First-principles data

When a neutral vacant selenium site (site 5 of 5) in a sheet of Pt2VSSe5 (calculated in a cell of 27 atoms) is calculated with r²SCAN, the net spin moment of the cell is 3 μB and the largest spin moment on one atom is 1.238 μB.
When tin incorporated on the iodine sublattice in IOF3 (space group P212121) (12.5% Sn doping) is calculated with rVV10, the net spin moment of the cell is 1 μB and the largest spin moment on one atom is 0.202 μB.
We ran PBEsol on Sb substituting for S in zinc-blende BeS (space group F-43m) (1 in 27) (remark: doubtful: the moment doesn't fit the electron count, so bands are partly filled on this k-mesh) and found that its net spin moment of the cell is 0.778 μB and its largest spin moment on one atom is 0.148 μB.
When boron incorporated on the silicon sublattice in CdLi2SiO4 (space group Pmn21) (substitution level 1/4) is calculated with PBEsol+D3(BJ), the net spin moment of the cell is 1 μB and the largest spin moment on one atom is 0.264 μB.
We ran MVS on silver incorporated on the nickel sublattice in NiK3O2 (space group P41212) (substitution level 1/4) and found that its net spin moment of the cell is 3 μB and its largest spin moment on one atom is 0.899 μB.
We ran PBEsol on silicon incorporated on the gallium sublattice (2-fold site) in Ga5Fe (space group I4/mcm) (substitution level 1/20) (remark: doubtful) and found that its net spin moment of the cell is 1.045 μB.
We ran AK13 on a neutral manganese antisite on the phosphorus site in MnAg3P2O8 (space group P-1) (calculated in a cell of 42 atoms) and found that its net spin moment of the cell is 14 μB and its largest spin moment on one atom is 3.890 μB.
We ran rev-vdW-DF2 on iron incorporated on the tungsten sublattice (site 2 of 2) in Mo2W2SSe7 (space group P3m1) (substitution level 1/6) and found that its net spin moment of the cell is 2 μB and its largest spin moment on one atom is 1.322 μB.
We ran r²SCAN+D3(BJ) on silver incorporated on the silicon sublattice (site 2 of 2) in SiO2 (space group Cc) (substitution level 1/12) (remark: doubtful: the cell isn't fully relaxed) and found that its net spin moment of the cell is 3 μB and its largest spin moment on one atom is 0.801 μB.
We ran r²SCAN+D3(BJ)-ATM on a neutral vacant carbon site (site 2 of 4) in VNbTa6C4 (space group P3m1) (calculated in a cell of 48 atoms) (remark: doubtful: the moment doesn't fit the electron count, so bands are partly filled on this k-mesh) and found that its net spin moment of the cell is 1.521 μB and its largest spin moment on one atom is 0.579 μB.
We ran SOGGA on antimony incorporated on the hafnium sublattice in HfBa4O6 (space group R-3c) (substitution level 1/4) and found that its net spin moment of the cell is 1 μB and its largest spin moment on one atom is 0.209 μB.
When Bi substituting for Te (site 4 of 8) in Mg3Cd5Te8 (space group Pm) (1 in 16) is calculated with r²SCAN (remark: doubtful: the moment doesn't fit the electron count, so bands are partly filled on this k-mesh), the net spin moment of the cell is 0.778 μB and the largest spin moment on one atom is 0.239 μB.